Crystal, System, Method, Remark, Calculated electronic band gap of the surface slab before the recoil impulse [eV]
chlorine-terminated silicon (111) surface with one Cl on each topmost atom, "recoil ejection of SiCl from the surface, T = 0 K, supercell area 1.15 nm², outward normal recoil of the whole SiCl species, with its Si atom 2.06 Å deeper than the topmost atom and 3 Si–Si bonds to the surface", r2SCAN meta-GGA, on a coarse k-mesh that may miss the band edges, 1.36